Calculated properties

CCSD(T)//PBE0-D3(BJ) run on gas-phase reaction SiH3(vinyl) → SiH2 + C2H4 (remark: not checked against measurements) finished: ΔH_rxn at 298 K = 225.4 kJ/mol
optB88-vdW//PBE0-D3(BJ) run on gas-phase reaction Al(CH3CH(CH2)CH3)2(hfac) → Al(CH3CH(CH2)CH3)(hfac) + CH3CH(CH2)CH3, hfac: hexafluoroacetylacetonate (remark: not checked against measurements) finished: ΔrH(298 K) = 230.0 kJ/mol